Computed values

Within r2SCAN, a free-standing 2D crystal of VSn<sub>2</sub>Se<sub>6</sub> (space group R-3) (2 ML) (remark: not the ground state; doubtful) is found to have a DOS within ~0.2 eV of E<sub>F</sub> of 0.271 states/eV per atom.

Sr<sub>5</sub>Sn<sub>2</sub> (space group C2/c) was studied in PET-OMat-S (machine-learned potential), where its formation energy from the elements equals -0.49 eV per atom.